Calculated properties

formula; space group; case; functional; remark; result
Th3P4-type La₃Te₄; -; Br at the Te position, 1 out of 16; PBEsol; -; density of states N(E) averaged over approximately EF ± 0.4 eV 0.748 states/eV per atom
Zr₂BTe; P6₃/mmc, No. 194; Br at the Te position, doped with 12.5% bromine; PBEsol; -; density of states N(E) averaged over approximately EF ± 0.4 eV 0.440 states/eV per atom
La4GaSb; C2/c; -; MVS; -; density of states N(E) averaged over approximately EF ± 0.4 eV 0.965 states/eV per atom
ordered ZrIn₀.₅Al₀.₅; P4/mmm, No. 123; -; PBEsol; -; density of states N(E) averaged over approximately EF ± 0.4 eV 0.652 states/eV per atom
Sc2IrO6; P42/mnm; neutral Sc-on-Ir antisite, 36-atom cell; r2SCAN; doubtful: the average over energy may be far from the value at the Fermi level itself, and can even change the other way; density of states N(E) averaged over approximately EF ± 0.4 eV 0.489 states/eV per atom
NbMo₅Pt₂; P4̄m2, No. 115; Pd at the Pt position, 1 out of 8; PBEsol; -; density of states N(E) averaged over approximately EF ± 0.4 eV 1.047 states/eV per atom
ZnPbSe2; P4/mmm; -; WC+SOC; -; density of states N(E) averaged over approximately EF ± 0.4 eV 0.245 states/eV per atom
Mg₃RhCu₂; P3̄m1, No. 164; neutral O at an interstitial site, supercell of 36 atoms; SOGGA; -; density of states N(E) averaged over approximately EF ± 0.4 eV 0.383 states/eV per atom
La₃Pt₂CuIn₃; P31m, No. 157; Gd at the La position, 1 out of 9; r2SCAN; -; "density of states N(E) averaged over approximately EF ± 0.4 eV 0.513 states/eV per atom; spin polarization near the Fermi level -0.81 %; cell spin magnetic moment 7.177 μ_B; largest local spin magnetic moment μ_spin 7.130 μ_B"
CeIrIn₅; P4/mmm, No. 123; -; TM; -; "density of states N(E) averaged over approximately EF ± 0.4 eV 0.794 states/eV per atom; spin polarization near the Fermi level 41.80 %; largest local spin magnetic moment μ_spin 0.776 μ_B"
SrIr₂B₂; Fddd, No. 70; C at the B position, 1 out of 12; r2SCAN; -; density of states N(E) averaged over approximately EF ± 0.4 eV 0.190 states/eV per atom
Ti₁₂In₃Sn; Pmmm, No. 47; Cd at the In position (site 1 of 2), 1 out of 6; r2SCAN+D3(BJ); -; density of states N(E) averaged over approximately EF ± 0.4 eV 1.308 states/eV per atom
Nb5Cr; Cmmm; neutral H interstitial, 24-atom cell; r2SCAN; -; density of states N(E) averaged over approximately EF ± 0.4 eV 1.097 states/eV per atom
ScZn₂Ga₂; I4/mmm, No. 139; Tl at the Ga position, 1 out of 10; r2SCAN; -; density of states N(E) averaged over approximately EF ± 0.4 eV 0.248 states/eV per atom
PtNi7Ge8; Cm; Co substituting for Ni (site 4 of 5), 1 in 14; HSE06; -; density of states N(E) averaged over approximately EF ± 0.4 eV 0.217 states/eV per atom
TiFe₃C; Pm3̄m, No. 221; W at the Ti position, 1 out of 8; LDA; -; density of states N(E) averaged over approximately EF ± 0.4 eV 0.650 states/eV per atom
Ti₆MoCo₅; Immm, No. 71; -; BEEF-vdW; -; "density of states N(E) averaged over approximately EF ± 0.4 eV 0.880 states/eV per atom; spin polarization near the Fermi level 20.62 %; largest local spin magnetic moment μ_spin 0.786 μ_B"
α-SnO; P4/nmm; Sb substituting for Sn, 6.25% Sb; vdW-DF-cx; -; density of states N(E) averaged over approximately EF ± 0.4 eV 0.079 states/eV per atom
Ta2CN; P-6m2; Ti substituting for Ta (site 1 of 4), 12.5% Ti; LDA; -; "density of states N(E) averaged over approximately EF ± 0.4 eV 0.580 states/eV per atom; cell spin magnetic moment 0.000 μ_B; largest local spin magnetic moment μ_spin 0.000 μ_B"
MgCu2Zn10; P-1; Au substituting for Cu (site 2 of 2), 1 in 4; BEEF-vdW; -; density of states N(E) averaged over approximately EF ± 0.4 eV 0.278 states/eV per atom
CrPt₂Al₄; C2/m, No. 12; Ge at the Al position (11-fold site), 1 out of 24; PBEsol; -; "density of states N(E) averaged over approximately EF ± 0.4 eV 0.253 states/eV per atom; spin polarization near the Fermi level 2.05 %; cell spin magnetic moment 0.143 μ_B; largest local spin magnetic moment μ_spin 2.788 μ_B"
LaZrNi₈B₂; P6/mmm, No. 191; neutral B vacancy, supercell of 36 atoms; HSE06; -; density of states N(E) averaged over approximately EF ± 0.4 eV 0.356 states/eV per atom
Ag₃Zn₂Al₆; R3̄m, No. 166; Sn at the Al position (next to 9 Al and 3 Zn), 1 out of 24; PBEsol; -; density of states N(E) averaged over approximately EF ± 0.4 eV 0.336 states/eV per atom
Zr8Ti15VMo8; I4mm; -; r2SCAN; -; density of states N(E) averaged over approximately EF ± 0.4 eV 1.337 states/eV per atom
CuNb₂Se₆; -; Sb at the Se position (site 2 of 3) in a sheet, 1 out of 18; HSE06; -; density of states N(E) averaged over approximately EF ± 0.4 eV 0.282 states/eV per atom
ordered Hf₀.₅Zr₀.₅Sb₀.₅As₀.₅; P3̄m1, No. 164; neutral Hf-on-Sb antisite, supercell of 32 atoms; SOGGA11; -; density of states N(E) averaged over approximately EF ± 0.4 eV 0.509 states/eV per atom
Nb₃MoAl₂C₂; P3m1, No. 156; -; N12; -; density of states N(E) averaged over approximately EF ± 0.4 eV 0.399 states/eV per atom
AuSnSb; P213; S substituting for Sb, 1 in 8; PBEsol; -; density of states N(E) averaged over approximately EF ± 0.4 eV 0.381 states/eV per atom
Sc₂Pd₈Te; P4/mmm, No. 123; -; r2SCAN+D3(BJ)+SOC; -; density of states N(E) averaged over approximately EF ± 0.4 eV 0.295 states/eV per atom
ordered MnGa₀.₂₅Al₀.₇₅; Pmmm, No. 47; neutral Mn vacancy (next to 8 Al and 4 Mn), supercell of 32 atoms; HSE06; -; "density of states N(E) averaged over approximately EF ± 0.4 eV 0.362 states/eV per atom; spin polarization near the Fermi level -35.74 %; cell spin magnetic moment 51.94 μ_B; largest local spin magnetic moment μ_spin 3.840 μ_B"
Ru₄IrRhCo₈; Pm, No. 6; -; MVS; doubtful: the run may have ended in a false, metastable or unconverged electronic or spin state; "density of states N(E) averaged over approximately EF ± 0.4 eV 1.113 states/eV per atom; spin polarization near the Fermi level -34.12 %; largest local spin magnetic moment μ_spin 1.990 μ_B"
L12 Pt₃Sn; -; Ni at the Sn position, 1 out of 8; LDA (VWN); -; "density of states N(E) averaged over approximately EF ± 0.4 eV 0.633 states/eV per atom; spin polarization near the Fermi level -21.23 %; largest local spin magnetic moment μ_spin 0.961 μ_B"